Task: estimate the r²SCAN result for PbGe2SSe2 in Imm2 (at 2 GPa).
Answer: median energy of the optical transitions 2.596 eV

Q: What does r²SCAN give for GaVO4 in P2/c, #13?
A: The median energy of the optical transitions is 4.699 eV.

Task: estimate the mBEEF result for Ba2AgLiTe2F2 in P-4m2, #115.
Answer: median energy of the optical transitions 5.358 eV

Task: estimate the GGA-PBEsol result for Zn2LiGaSe4 in Amm2.
Answer: median energy of the optical transitions 4.890 eV